The point defect In_Mg in Mg2LaPt2 intermetallic (P2/m, monoclinic) (1 in 12) was studied in r²SCAN, where its unit cell dimension a equals 4.246 angstrom, its lattice parameter b equals 4.274 angstrom, its c-axis lattice parameter equals 5.888 angstrom, its average nearest-neighbor distance at the 8-coordinate dopant site equals 2.872 angstrom and its volume change per atom equals 0.530 %. Within HSE, the (311) surface of purple plague (AuAl2) (Fm-3m) (16.3 Å film) is found to have a density of states within about 0.2 eV of the Fermi energy of 0.345 states/eV per atom.